According to PBEsol, FePtCo2Mn8 [Pm] (remark: doubtful) has an average distance from Mn to its 12 nearest neighbors of 2.501 angstrom.